Calculated properties

| Crystal | Space group | Case | Method | Result |
|---|---|---|---|---|
| NbSi2 | P6222 | C migration by the interstitial mechanism, at the highest saddle for diffusion in three dimensions, C next to 2 Si and 1 Nb | r²SCAN | vibrational energy ħω of C in the fixed host (lower of two modes across the path) 39 meV; vibrational energy ħω of C in the fixed host (higher of two modes across the path) 96 meV |
| Nb2N | P-31m | C migration by the interstitial mechanism, at rest C takes a site of N and pushes that atom out, at the highest saddle for diffusion in three dimensions, C next to 4 Nb, host N displaced off the lattice sites | r²SCAN | vibrational energy ħω of C in the fixed host (lower of two modes across the path) 26 meV; vibrational energy ħω of C in the fixed host (higher of two modes across the path) 118 meV |
| TiAlN2 (titanium aluminum nitride) | I4_1/amd | C_i, metastable kick-out configuration, C on an N site with that N pushed out, coordinated by 3 Al and 3 Ti, N relaxed off-lattice, 0.04 Å from nearest ideal N site | r²SCAN | vibrational energy ħω of C in the fixed host (lowest of three modes) 80 meV; vibrational energy ħω of C in the fixed host (middle of three modes) 84 meV; vibrational energy ħω of C in the fixed host (highest of three modes) 89 meV |